Calculated properties

the reaction Ti(N(CH3)2)2Cl2* → Ti(N(CH3)2)Cl2* + N(CH3)2* on Al-terminated γ-TiAl(110) precovered with 7.3 Cl per nm² (simulation cell of 1.37 nm² in the surface plane) was studied in optB88-vdW//rev-vdW-DF2 (remark: the same calculation in rev-vdW-DF2 missed its lab check on clean surfaces' barriers; the layer has a lower arrangement that the search missed; the surface itself rearranges; counts from the reactant's rearranged layer; the top may be too high, as its layer is in a higher form than the reactant's; the search may have missed a lower arrangement of the layer; may include a further rebuilding of the surface; the layer is metastable; any barrier to entering the layer is left out), where its TS energy vs. gas-phase reactant equals -0.13 eV.
A surface Cu atom (bonded to 11 Cu, and to Co of the adsorbate; 1.2 Å below the adsorbate-free surface's top heavy atom) beside the adsorbed product of the step CoCp(CO)2 → Co(C5H5)(CO)* + CO* on bare Cu(110) (coverage 0.93 per nm²) was studied in r2SCAN on r2SCAN+rVV10 geometries (remark: the product may have lower forms), where its Bader effective charge of copper in the ground state equals 0.00 e and its Bader charge on Cu in the core-hole state, including the charge of the hole equals 0.53 e.
Within harmonic transition-state theory on rev-vdW-DF2, the reaction Co(CH2CCH2)(CO)2* → Co(CH2CCH2)(CO)* + CO* on Co(0001) (remark: this method missed its lab check on barriers; the saddle has no imaginary mode on a rigid slab; an earlier saddle may be higher) is found to have a log₁₀ of the forward rate constant kf (s⁻¹) at 200 °C of 12.2, a log₁₀ of the forward rate constant kf (s⁻¹) at 300 °C of 12.4, a log₁₀ of the forward rate constant kf (s⁻¹) at 400 °C of 12.5 and a base-10 logarithm of the per-site reverse rate constant in s⁻¹ at 300 °C and unit coverages of 9.7.
Within r2SCAN, an O atom (bonded to 4 In; 3.37 Å from the defect) at an O vacancy (charge +2; the missing O was bonded to 1 In, 2 Ga and 1 Zn; nearest metals In at 1.9 Å, Ga at 2.2 Å, Zn at 2.2 Å, Ga at 2.3 Å and Zn at 2.9 Å) in a-InGaZnO (In:Ga:Zn = 2:1:1) (remark: not checked against measurements; a learned potential made the glass; without the cell's charged background, about 0.2 eV higher per unit of positive charge; with the core hole its sign may differ) is found to have an initial-state ΔBE(O 1s) vs. the O mean in the defect-free film of 0.35 eV and a defect-induced initial-state shift in the O 1s binding energy of the same atom of 0.09 eV.